Calculated properties

Within DFT-LDA, a neutral Au vacancy (site 1 of 2) in Au4In10Bi (P-1) (30-atom cell, from the pure elements) (remark: doubtful: it includes the strain energy of another functional's geometry) is found to have a formation energy of 1.2 eV.

A neutral Ta-site vacancy in TaRuCo (P63/mmc) (vs. pure elements, 36 atoms/cell) was studied in MACE-MPA-0 (machine-learned potential), where its formation energy equals 2.8 eV.

Within MACE-MPA-0 (machine-learned potential), a neutral Sc-site vacancy in Sc2Pt9Zn (P4/mmm) (vs. pure elements, 24 atoms/cell) is found to have a formation energy of 5.2 eV.

A neutral In vacancy in Rh2ZnIn2 (P4/mbm) (30-atom cell, from the pure elements) was studied in HSE06 hybrid DFT (remark: doubtful: it includes the strain energy of another functional's geometry), where its formation energy equals 2.0 eV.

A neutral Te-site vacancy (site 5 of 6) in MgHg2Zn3Te6 (P3m1) (vs. pure elements, 48 atoms/cell) was studied in optB86b-vdW (remark: doubtful: it includes the strain energy of another functional's geometry), where its formation energy equals 1.5 eV.

A neutral Pt-on-S antisite in HfPtS2Se2 (P-3m1) (24-atom cell, from the pure elements) was studied in DFT-LDA (remark: doubtful: it includes the strain energy of another functional's geometry), where its formation energy equals 2.5 eV.

A neutral Si-site vacancy (site 3 of 3) in La2Rh3GaSi4 (P-4m2) (vs. pure elements, 30 atoms/cell) was studied in r²SCAN+SOC (remark: doubtful: it includes the strain energy of another functional's geometry), where its formation energy equals 2.2 eV.

Within r2SCAN meta-GGA, a neutral F interstitial in CaNbSi2O7 (C2) (vs. pure elements, 33 atoms/cell) is found to have a formation energy of -3.8 eV.

A neutral Te-site vacancy in Pb7SSe4Te2 (C2/m) (vs. pure elements, 42 atoms/cell) was studied in r²SCAN+rVV10, where its formation energy equals 2.4 eV.

A neutral Cu-site vacancy (next to 7 Au, 4 Cu and 1 Pt) in PtAu5Cu6 (Immm) (vs. pure elements, 36 atoms/cell) was studied in DFT (PBEsol), where its formation energy equals 0.7 eV.

Within HSE06 hybrid DFT, a neutral As-site vacancy (site 1 of 3) in Ga5AlAs6 (P31m) (vs. pure elements, 36 atoms/cell) (remark: doubtful: it includes the strain energy of another functional's geometry) is found to have a formation energy of 3.9 eV.

A neutral B interstitial in TiNiSi4 (C2/m) (36-atom cell, from the pure elements) was studied in PET-OMat-S (machine-learned potential), where its formation energy equals 0.6 eV.

Within DFT (PBEsol), a neutral N-site vacancy in Z-phase NbCrN (vs. pure elements, 24 atoms/cell) is found to have a formation energy of 2.8 eV.

Within DFT (PBEsol), a neutral La vacancy in LaRuSn (C2/m) (36-atom cell, from the pure elements) is found to have a formation energy of 4.4 eV.

A neutral Au-site vacancy in Au3VSe4 (P-43m) (vs. pure elements, 32 atoms/cell) was studied in HSE06 hybrid DFT (remark: doubtful: it includes the strain energy of another functional's geometry), where its formation energy equals 0.0 eV.

Within vdW-DF2, a neutral Cu-on-Hf antisite (14-fold site) in Hf4CuZn3 (P4/mmm) (32-atom cell, from the pure elements) (remark: doubtful: it includes the strain energy of another functional's geometry) is found to have a formation energy of 0.0 eV.

A neutral Zn vacancy (4-fold site) in Sr2Pd2Zn3 (C2/m) (28-atom cell, from the pure elements) was studied in MACE-MPA-0 (machine-learned potential), where its formation energy equals 1.3 eV.

A neutral Sr vacancy (next to 4 Ba, 6 Ca and 2 Sr) in Ba3Sr3Ca8 (P-1) (28-atom cell, from the pure elements) was studied in r2SCAN meta-GGA, where its formation energy equals 0.9 eV.

A neutral Te-on-S antisite defect (site 1 of 2) in Mo3S3SeTe2 (Cm) (vs. pure elements, 36 atoms/cell) was studied in HSE06+D3(BJ) (remark: doubtful: it includes the strain energy of another functional's geometry), where its formation energy equals 0.9 eV.

Within DFT (PBEsol), a neutral P vacancy in Ba2PI (R-3m) (28-atom cell, from the pure elements) (remark: doubtful) is found to have a formation energy of 2.9 eV.

A neutral Nb interstitial in NaLiNb2Se4 (P-3m1) (32-atom cell, from the pure elements) was studied in DFT (PBEsol), where its formation energy equals 3.9 eV.

Within MACE-MPA-0 (machine-learned potential), a neutral Ti-site vacancy (next to 2 Ag, 7 Al, 3 Cu and 4 Ti) in Ti4AgCu3Al4 (Amm2) (vs. pure elements, 36 atoms/cell) is found to have a formation energy of 2.1 eV.

A neutral As-on-In antisite (site 2 of 4) in In4GaAl2As7 (R3m) (42-atom cell, from the pure elements) was studied in r²SCAN+D4 (remark: doubtful: it includes the strain energy of another functional's geometry), where its formation energy equals 2.0 eV.

Within MACE-MPA-0 (machine-learned potential), a neutral O interstitial in UPS (P4/nmm) (vs. pure elements, 24 atoms/cell) is found to have a formation energy of -1.9 eV.